At the DFT-HSE06 level, Sc on Hf's site next to interstitial H in HfZrO4 (Pc) (net spin 0 μB at charge 0 and 1 μB at charge -1) (remark: one charge is never the lowest (negative U); such energies were too low in their lab check) shows an optical ionization energy (vertical) for electron detrapping from charge -1 of 1.33 eV.
At the PW6B95-D3(BJ) on a saddle from the learned potential OrbMol-v2 level, gas-phase SiH<sub>2</sub>Cl<sub>2</sub> activation by NiCl<sub>2</sub> through oxidative addition to yield Ni(SiH<sub>2</sub>Cl)Cl<sub>3</sub> (remark: not checked against measurements; DFT didn't confirm this saddle) shows a triplet-path TS energy relative to the isolated reactants (electronic, no ZPE) of 183.9 kJ/mol and a transition-state electronic energy relative to the separated reactants (quintet path) of 406.6 kJ/mol.
At the binary-encounter-Bethe (BEB) theory on G0W0 levels//ωB97X-D3(BJ) level, gaseous InF2(NH2) (name: amidodifluoroindium) (remark: this method missed its lab check) shows a total electron-impact ionization cross section at the peak of 9.05 Å².
According to PBE0-D3(BJ)//ωB97X-D3(BJ), an intermediate of the gas-phase addition MoO2(acac)2 + BH3 → MoH(O)(BH2O)(acac)2 (singlet, with both the old and the new bonds; acac: acetylacetonate) (remark: not checked against measurements) has an enthalpy relative to the separated reactants at 298 K of -96.8 kJ/mol.
At the DFT-PBEsol level, the 8-formula-unit perovskite SrHfO<sub>3</sub> cell containing 1 La and 1 Li in place of Sr atoms (stress-free Pm cell, most stable ordering found, pseudocubic frame with a ≤ b ≤ c, single-domain state at 0 K, strain held fixed) (remark: the same calculation in r2SCAN+rVV10 missed its lab check) shows an average total (electronic + ionic) dielectric constant of 30.0, a static k-value in the a direction of 35.1, a static permittivity ε<sub>b</sub> of 27.6 and a total (ionic + electronic) dielectric constant in the c direction of 27.2.
At the r²SCAN with semicore states level, an In atom (bonded to 6 O at 2.14 to 2.32 Å) in amorphous In-Ga oxide (In:Ga = 3:1) (defect-free, quenched sample 6) (remark: such values missed their lab check, which had only other elements; a learned potential made the glass) shows a C_Q(¹¹⁵In) of 140 MHz.
At the DFT-r2SCAN level, an O atom (bonded to 2 In and 2 Ga; 3.16 Å from the defect) at interstitial H (charge -1; as a hydroxyl; nearest metals Ga at 2.4 Å, Ga at 2.5 Å, Ga at 2.5 Å, In at 2.9 Å and Ga at 3.2 Å) in amorphous In-Ga oxide (In:Ga = 1:2) (remark: not checked against measurements; a learned potential made the glass; metals trap two of the electrons, and in HSE06 such forms are almost never as stable as charge +1; without the cell's charged background, about 0.2 eV higher per unit of positive charge; with the core hole its sign may differ) shows an O 1s binding energy shift in the initial-state approximation, relative to the O mean in the pristine film of 0.04 eV and an initial-state O 1s core-level shift (CLS) from the same atom's binding energy in the pristine structure of -0.29 eV.
According to DFT-HSE06, an Al vacancy complexed with Ga replacing Al (V<sub>Al</sub>–Ga<sub>Al</sub>) in α-aluminum(III) oxide (charge -1, spin 1, about C1 symmetry, nucleus: Al with 6 O at 1.83 to 1.96 Å, 8.25 Å from the atom with the most spin) (remark: the isotropic part lacks core polarization) has an a<sub>iso</sub>(²⁷Al) of -12.4 MHz and a b(²⁷Al) = (A<sub>∥</sub> − A<sub>iso</sub>)/2 of 0.64 MHz.
According to DFT-PBEsol, zinc blende AlN with Sr on 12.5% of the cation sites and Ge on 12.5% of the cation sites (stress-free, one quasi-random Al36Sr6Ge6N48 cell) (remark: not checked against measurements) has a total energy relative to the wurtzite structure of 29.8 meV per formula unit.
At the DFT-r2SCAN level, lithium metaniobate (No. 161) (LiNbO<sub>3</sub>-type, equibiaxial tensile strain in the (11-20) plane, relaxed along the plane normal) (remark: past the first instability in r2SCAN) shows an average in-plane true stress at 8% biaxial strain of 12.2 GPa, an average in-plane true stress at 10% biaxial strain of 12.9 GPa, an average in-plane true stress at 12% biaxial strain of 13.3 GPa, an average in-plane true stress at 13.3% biaxial strain of 13.5 GPa, an average in-plane true stress at 14% biaxial strain of 13.4 GPa and an average in-plane true stress at 15% biaxial strain of 13.0 GPa.
At the G0W0@ωB97X-D3(BJ)//ωB97X-D3(BJ) level, gaseous SbCl2(NMe2) (name: dichloro(dimethylamido)antimony) shows an electron binding energy of occupied level 1, numbered downward from the highest with degenerate levels taken together of 9.2 eV.
At the DFT (LDA) level, polar orthorhombic (Pca21) ZrO<sub>2</sub> with Sr on 6.25% of the cation sites and Mo on 6.25% of the cation sites (stress-free, one SQS (Zr<sub>28</sub>Sr<sub>2</sub>Mo<sub>2</sub>O<sub>64</sub>), homogeneous switching, polar layers become spacers and spacers become polar) (remark: not checked against measurements) shows a ferroelectric switching barrier of 20.0 meV per formula unit, an energy of the switched state referenced to the as-built state, dopants staying on the same sites of -4.9 meV per formula unit and a switched charge density along c divided by two (P<sub>s</sub>) of 55.1 μC cm⁻².